First-principles data

Q: What does DFT (LDA) give for the (11$\bar{2}$0) facet of MgPbSSe (space group R3m, #160) (4.0 Å thick layer)?
A: The valence band maximum below the vacuum level is 5.5 eV.

Task: estimate the HSE06@PBE result for the (110) facet of ordered Ga$_{0.5}$Al$_{0.5}$N (space group P4/mmm, #123) (10.4 Å thick layer).
Answer: valence band maximum below the vacuum level 5.1 eV

Task: estimate the DFT-PBEsol result for the (11$\bar{2}$0) facet of ordered CdS$_{0.6}$Se$_{0.4}$ (space group R3m, #160) (8.4 Å thick layer).
Answer: valence band maximum below the vacuum level 5.9 eV

Q: What does DFT (LDA) give for the (100) facet of β-cesium chromium trichloride (18.6 Å thick layer) (remark: not the ground state)?
A: The valence band maximum below the vacuum level is 3.3 eV.